Compound, Space group, Case, observed, Theory, Remark, Result
ZrO2, P42/nmc, -, "density 6.09 g/cm³ (tetragonal, ceramic, Y2O3-stabilised), a = 5.11 Å (tetragonal, face-centred fluorite-type cell)", GGA-PBEsol, -, mass density 6.145 g/cm^3; cell parameter a 3.587 Å; unit-cell parameter c 5.176 Å
Al2 As1 Ga1 P2, "Imm2, no. 44", -, -, r²SCAN, -, heat of formation -0.63 eV atom⁻¹
magnesium zinc oxide (MgZnO₂), "Cm, no. 8", -1% (100) biaxial strain, -, GGA-PBEsol, doubtful, directionally averaged hole effective mass (harmonic mean) 1.033 m_e
CoNi2Cu4, Imm2, -, -, GGA-PBE, -, magnetic moment 0.32 μB/atom